DFT results

formula & symmetry & system & method & remark & result \\
\hline
In4GaAlN6 & Cm, no. 8 & - & DFT (r2SCAN) & - & hole eff. mass (directional harmonic avg.) 0.324 m0 \\
(0 1 0)-oriented YSc2In2N5 surface & Imm2, no. 44 & 9.2 Å slab & PW91 & doubtful: it includes the strain energy of another functional's geometry & specific surface energy 0.8 J/m^2 \\
Ta2NbP3 & Amm2 & (010) surface, 6.6 Å film & DFT (r2SCAN) & doubtful: the cells may differ in a second way, such as a distortion that only some of them made, so their differences needn't come from the stated change & work function Φ 4.3 eV \\
(1 1 0)-oriented Nb2Cr2CN surface & P4mm, no. 99 & 6.4 Å slab & DFT (r2SCAN) & doubtful & density of electronic states g(E) within roughly 0.2 eV on either side of the Fermi level 0.498 states/eV per atom \\